InGaZnO4 (amorphous, low density, 5.53 g/cm³), O atom (bonded to 1 In, 1 Ga and 1 Zn; 2.68 Å from the defect) at an O vacancy holding two H (charge +2; as one H on metal and a hydroxyl; the missing O was bonded to 1 Ga and 2 Zn; nearest metals Ga at 2.1 Å, Zn at 2.2 Å, Zn at 2.5 Å, Zn at 3.3 Å and Ga at 3.9 Å) / LAK on r2SCAN geometries (remark: such values missed their lab check; a learned potential made the glass) / quadrupole coupling C_Q of ¹⁷O: 4.25 MHz